Simulation summary

Task: estimate the r2SCAN meta-GGA result for off-center substitutional C at the Cu site in Cu₂Al₃ in P3̄m1 (remark: may depend on the cell's size).
Answer: point-defect relaxation volume from a 180-site supercell calculation -1.4 Å^3, distance from the point-defect atom to the closest aluminum atom 1.92 Å, displacement of the C defect atom from its site center 0.92 Å and QTAIM charge of the C defect atom -3.12 e

Task: estimate the DFT (PBEsol) result for NaCl-type MgO (epitaxial (001) film, +1% in-plane biaxial strain, I4/mmm symmetry) (remark: not checked against measurements).
Answer: lowest zone-center optical phonon frequency of the 16-atom cell without LO-TO splitting 257 cm^-1 and maximum optical phonon frequency at Γ (16-atom cell, LO–TO splitting neglected) 552 cm^-1